GeBiScTe4, neutral vacancy on the Te sublattice (next to 3 Ge and 3 Sc) in a sheet, 28-atom simulation cell by WC (remark: doubtful) => electron affinity 4.64 eV
SnGe13Si2 (P3m1), neutral Sn vacancy, 64-atom cell by hybrid DFT (HSE06) (remark: doubtful: the moment doesn't fit the electron count, so bands are partly filled on this k-mesh) => calculated gap between filled and empty levels 0.000 eV, net spin moment of the cell 1 μB, largest spin moment on one atom 0.062 μB
ordered W0.5Mo0.5N (P-6m2, #187) by LAK => density of states within about 0.4 eV of the Fermi level 0.549 states/eV per atom
ordered MnSi0.5Ge0.5 (001) (P21, #4), film thickness 13.8 Å by DFT (PBEsol) => work function 4.33 eV